First-principles data

With PBEsol, we obtain for aluminum- and phosphorus-codoped HfO2, space group Pbcn (No. 60), cation-site fractions 9.38% Al and 9.38% P (stress-free, one quasi-random Hf26Al3P3O64 cell) (remark: not checked against measurements) a total energy difference with respect to the monoclinic polymorph of 99.4 meV per formula unit.
With PBEsol, we obtain for ZrO2 in the tetragonal P42/nmc phase with 6.25% silicon and 6.25% tin substitution on the cation sublattice (stress-free, one quasi-random Zr28Si2Sn2O64 cell) (remark: the same calculation in r2SCAN+rVV10 missed its lab check; the monoclinic phase is strongly distorted; a more distorted form of the stress-free monoclinic phase is lower) a total energy difference with respect to the monoclinic polymorph of -11.4 meV per formula unit.